Simulation summary

| Compound | Symmetry | Functional | Result |
|---|---|---|---|
| MgGaVO4 | P4122 | r2SCAN+U | mean Bader effective charge Q_B of Mg 1.75 e; mean Bader effective charge Q_B of Ga 1.93 e; mean Bader effective charge Q_B of V 1.94 e; mean Bader effective charge Q_B of O -1.41 e |
| BaSrSi2 | Pmc2_1, orthorhombic | r2SCAN meta-GGA | mean Bader effective charge Q_B of Ba 1.08 e; mean Bader effective charge Q_B of Sr 1.30 e; mean Bader effective charge Q_B of Si -1.19 e |
| ScZr5Ni6 | Immm, orthorhombic | r2SCAN meta-GGA | mean Bader effective charge Q_B of Sc 1.50 e; mean Bader effective charge Q_B of Zr 1.32 e; mean Bader effective charge Q_B of Ni -1.35 e |
| Ti12NiZn3 | P4/mmm, tetragonal | r2SCAN meta-GGA | mean Bader effective charge Q_B of Ti 0.58 e; mean Bader effective charge Q_B of Ni -2.06 e; mean Bader effective charge Q_B of Zn -1.62 e |
| Tb4Sb3 | I-43d | r2SCAN+rVV10 | mean Bader effective charge Q_B of Tb 1.37 e; mean Bader effective charge Q_B of Sb -1.83 e |
| Mg4Pt15In | P4/mmm, tetragonal | r2SCAN meta-GGA | mean Bader effective charge Q_B of Mg 1.66 e; mean Bader effective charge Q_B of Pt -0.52 e; mean Bader effective charge Q_B of In 1.14 e |
| Mg2NiWO6 | R3, rhombohedral | r2SCAN+U | mean Bader effective charge Q_B of Mg 1.76 e; mean Bader effective charge Q_B of Ni 1.37 e; mean Bader effective charge Q_B of W 3.20 e; mean Bader effective charge Q_B of O -1.35 e |
| RbPa3S6 | P2_1/m, monoclinic | r2SCAN+rVV10 | mean Bader effective charge Q_B of Rb 0.81 e; mean Bader effective charge Q_B of Pa 2.16 e; mean Bader effective charge Q_B of S -1.21 e |
| AuGeSb2 | I-42d, tetragonal | r2SCAN+rVV10 | mean Bader effective charge Q_B of Au -0.60 e; mean Bader effective charge Q_B of Ge -0.05 e; mean Bader effective charge Q_B of Sb 0.32 e |
| AcH2I3 | C2/m | r2SCAN+rVV10 | mean Bader effective charge Q_B of Ac 2.06 e; mean Bader effective charge Q_B of H -0.01 e; mean Bader effective charge Q_B of I -0.68 e |
| In2HfBr6 | R-3, rhombohedral | r2SCAN+rVV10 | mean Bader effective charge Q_B of In 0.78 e; mean Bader effective charge Q_B of Hf 2.31 e; mean Bader effective charge Q_B of Br -0.65 e |
| Ba2HgThS5 | Cmc21 | r2SCAN+rVV10 | mean Bader effective charge Q_B of Ba 1.49 e; mean Bader effective charge Q_B of Hg 0.48 e; mean Bader effective charge Q_B of Th 2.35 e; mean Bader effective charge Q_B of S -1.16 e |
| Zr4RhAg | Cmmm, orthorhombic | r2SCAN meta-GGA | mean Bader effective charge Q_B of Rh -1.82 e; mean Bader effective charge Q_B of Ag -1.17 e |
| Ti6Mn5Ga | Immm, orthorhombic | r2SCAN meta-GGA | mean Bader effective charge Q_B of Ti 1.07 e; mean Bader effective charge Q_B of Mn -1.04 e; mean Bader effective charge Q_B of Ga -1.22 e |
| CdZnTe2 | Cm, monoclinic | r2SCAN+rVV10 | mean Bader effective charge Q_B of Cd 0.59 e; mean Bader effective charge Q_B of Zn 0.61 e; mean Bader effective charge Q_B of Te -0.60 e |
| RbSnBrCl2 | P2_1/m, monoclinic | r2SCAN+rVV10 | mean Bader effective charge Q_B of Rb 0.87 e; mean Bader effective charge Q_B of Sn 1.18 e; mean Bader effective charge Q_B of Br -0.67 e; mean Bader effective charge Q_B of Cl -0.69 e |
| Mn2PdPt | I4/mmm, tetragonal | r2SCAN meta-GGA | mean Bader effective charge Q_B of Mn 0.88 e; mean Bader effective charge Q_B of Pd -0.60 e; mean Bader effective charge Q_B of Pt -1.15 e |
| LuRu3B2 | P6/mmm, hexagonal | r2SCAN meta-GGA | mean Bader effective charge Q_B of Lu 1.65 e; mean Bader effective charge Q_B of Ru -0.36 e; mean Bader effective charge Q_B of B -0.28 e |
| Rb3Hg2Br5Cl2 | I4/mmm, tetragonal | r2SCAN+rVV10 | mean Bader effective charge Q_B of Rb 0.88 e; mean Bader effective charge Q_B of Hg 0.80 e; mean Bader effective charge Q_B of Br -0.57 e; mean Bader effective charge Q_B of Cl -0.69 e |
| TiNiRuIr | Pmmm, orthorhombic | r2SCAN meta-GGA | mean Bader effective charge Q_B of Ti 1.53 e; mean Bader effective charge Q_B of Ni -0.15 e; mean Bader effective charge Q_B of Ru -0.39 e; mean Bader effective charge Q_B of Ir -0.99 e |
| In2SnTe4 | I-4, tetragonal | r2SCAN+rVV10 | mean Bader effective charge Q_B of In 0.80 e; mean Bader effective charge Q_B of Sn 0.75 e; mean Bader effective charge Q_B of Te -0.59 e |
| Cs2B4O5(OH)4·H2O | P-1, triclinic | r2SCAN meta-GGA | mean Bader effective charge Q_B of Cs 0.91 e; mean Bader effective charge Q_B of H 0.62 e; mean Bader effective charge Q_B of B 2.42 e; mean Bader effective charge Q_B of O -1.52 e |
| TlAgRuF6 | C2, monoclinic | r2SCAN meta-GGA | mean Bader effective charge Q_B of Tl 0.94 e; mean Bader effective charge Q_B of Ag 0.81 e; mean Bader effective charge Q_B of Ru 2.19 e; mean Bader effective charge Q_B of F -0.66 e |
| C15H17N3O3S | P-1, triclinic | r2SCAN+rVV10 | mean Bader effective charge Q_B of C 0.32 e; mean Bader effective charge Q_B of H 0.10 e; mean Bader effective charge Q_B of O -1.18 e; mean Bader effective charge Q_B of N -0.98 e; mean Bader effective charge Q_B of S -0.08 e |
| Fr3KPo2 | P-4m2 | r2SCAN+rVV10 | mean Bader effective charge Q_B of Fr 0.70 e; mean Bader effective charge Q_B of K 0.80 e; mean Bader effective charge Q_B of Po -1.45 e |
| Sr2FeWO6 | P2_1/c, monoclinic | r2SCAN+U | mean Bader effective charge Q_B of Sr 1.64 e; mean Bader effective charge Q_B of Fe 1.52 e; mean Bader effective charge Q_B of W 3.16 e; mean Bader effective charge Q_B of O -1.33 e |
| NbCoSi | P4/nmm, tetragonal | r2SCAN meta-GGA | mean Bader effective charge Q_B of Nb 1.08 e; mean Bader effective charge Q_B of Co -0.54 e; mean Bader effective charge Q_B of Si -0.54 e |
| C6H15NO8 | P2_1, monoclinic | r2SCAN+rVV10 | mean Bader effective charge Q_B of C 0.89 e; mean Bader effective charge Q_B of H 0.38 e; mean Bader effective charge Q_B of O -1.24 e; mean Bader effective charge Q_B of N -1.16 e |
| Cu(IO3)2·2H2O | P2_1/c, monoclinic | r2SCAN+rVV10 | mean Bader effective charge Q_B of Cu 1.31 e; mean Bader effective charge Q_B of H 0.66 e; mean Bader effective charge Q_B of I 2.71 e; mean Bader effective charge Q_B of O -1.17 e |
| BaHgPa2O7 | I-4m2, tetragonal | r2SCAN meta-GGA | mean Bader effective charge Q_B of Ba 1.60 e; mean Bader effective charge Q_B of Hg 1.05 e; mean Bader effective charge Q_B of Pa 2.96 e; mean Bader effective charge Q_B of O -1.22 e |
| Sr2IrPd3As4 | P-4m2, tetragonal | r2SCAN meta-GGA | mean Bader effective charge Q_B of Sr 1.43 e; mean Bader effective charge Q_B of Ir -0.61 e; mean Bader effective charge Q_B of Pd -0.39 e; mean Bader effective charge Q_B of As -0.27 e |
| AmMoO5 | P2_1/c, monoclinic | r2SCAN meta-GGA | mean Bader effective charge Q_B of Am 2.44 e; mean Bader effective charge Q_B of Mo 2.78 e; mean Bader effective charge Q_B of O -1.04 e |